- Hf2Se8TiZr (P2/m), vanadium-for-Hf substitution, on 1 of 6 sublattice sites: rVV10 substitution energy 2.32 eV
- AsNaRb2 (P63/mmc), Ge-for-As substitution (Ge_As), on 1 of 8 sublattice sites: GGA-PBEsol substitution energy 1.82 eV
- Ag2MnS4Sn (I-42m), Al-for-Sn substitution (Al_Sn), on 1 of 4 sublattice sites: GGA-PBEsol substitution energy -1.54 eV
- Al2GaZr (P4/mmm), Sc-for-Zr substitution (Sc_Zr), on 1 of 8 sublattice sites: r2SCAN meta-GGA substitution energy -0.10 eV
- B3 magnesium selenide, Pt-for-Mg substitution (Pt_Mg), on 1 of 27 sublattice sites: r2SCAN+rVV10 substitution energy 4.74 eV
- MoSi2V5 (P-4m2), Fe-for-vanadium substitution (Fe_V) (site 1 of 2), on 1 of 20 sublattice sites: GGA-PBEsol substitution energy -0.26 eV
- Nb2GaC MAX phase (P63/mmc), Zn substituting for Ga, 1 in 8: r2SCAN+D3(BJ) substitution energy 0.64 eV
- HgMg3S4 (P-43m), Bi-for-Mg substitution (Bi_Mg), on 1 of 12 sublattice sites: SCAN+rVV10 (remark: doubtful: it includes the strain energy of another functional's geometry) substitution energy 4.87 eV
- In3N8Sc2Y3 (Cm), Mg-for-Sc substitution (Mg_Sc) (site 2 of 2), on 1 of 4 sublattice sites: vdW-DF3-opt2 (remark: doubtful: it includes the strain energy of another functional's geometry) substitution energy 3.55 eV
- MnNiF6 (R-3), Ti substituting for Mn, 1 in 4: optB88-vdW substitution energy -5.44 eV
- Mn3Ru3V2 (R3m), Co-for-Ru substitution (Co_Ru) (site 2 of 3), on 1 of 12 sublattice sites: r2SCAN meta-GGA (remark: doubtful) substitution energy 0.17 eV
- N4Nb3Zr (P-6m2), P-for-N substitution (P_N) (next to 6 Nb), on 1 of 16 sublattice sites: r2SCAN+SOC substitution energy 3.35 eV
- hexagonal Sb2Te, P-for-Sb substitution (P_Sb) (site 2 of 3), on 1 of 24 sublattice sites: r2SCAN+rVV10 substitution energy 0.84 eV
- BrCl5Ru2 (Amm2), Te-for-Cl substitution (Te_Cl) (site 1 of 3), on 1 of 20 sublattice sites: r2SCAN+D3(BJ) substitution energy 1.11 eV
- CGeSiSn (Pmc21), Sb-for-Sn substitution (Sb_Sn), on 1 of 8 sublattice sites: HSE06 hybrid DFT substitution energy 0.94 eV
- Ge5Si2Sn (I-4), Pb-for-Sn substitution (Pb_Sn), on 1 of 5 sublattice sites: HSE06 hybrid DFT (remark: doubtful: it includes the strain energy of another functional's geometry) substitution energy 0.60 eV